First-principles data

Crystal & Symmetry & Case & Method & Result \\
\hline
D024 Pt3Ti & - & Hf_Pt defect (site 1 of 2), 1 in 24 & HSE12 & electronic DOS in a window of about ±0.4 eV centered on the Fermi energy 0.246 states/eV per atom \\
WPt5Cu4 & P4/mmm & - & EAM (force field) & mean atomic volume 14 Å^3/atom \\